Calculated properties

Q: What does GGA-PBEsol give for a neutral Ga monovacancy (V_Ga) (13-fold site) in BaRhPd₂Ga₄ in R3̄m (32-atom host supercell)?
A: The average DOS within approximately ±0.4 eV of the Fermi level is 0.442 states/eV per atom.

Task: estimate the r2SCAN+rVV10 result for La₄Pt₃Ni in Pmm2.
Answer: average DOS within approximately ±0.4 eV of the Fermi level 0.721 states/eV per atom

Task: estimate the r2SCAN+rVV10 result for ScCr₃W₂ in Cm.
Answer: ΔE_f 0.39 eV per atom

Q: What does GGA-PBEsol give for TiWO4 in Pnc2?
A: The computed band-gap energy is 0.00 eV.

Task: estimate the HSE06 hybrid DFT result for a neutral Au monovacancy (V_Au) (site 1 of 4) in Au₈Cu₄Bi in C2/m (26-atom host supercell).
Answer: average DOS within approximately ±0.4 eV of the Fermi level 0.274 states/eV per atom

Q: What does DFT-LDA give for the (100) surface of CaAuIn in Pnma (14.6 Å film)?
A: The average DOS within approximately ±0.2 eV of the Fermi level is 0.512 states/eV per atom.

Task: estimate the MACE-MPA-0 (machine-learned potential) result for Y₅HfP₆ in C2/m.
Answer: bulk modulus 99 GPa

Q: What does MACE-MPA-0 (machine-learned potential) give for a neutral Te monovacancy (V_Te) in TiPd₉Te₂ in P4/mmm (24-atom supercell, referenced to the pure elements)?
A: The energy of formation is 1.38 eV.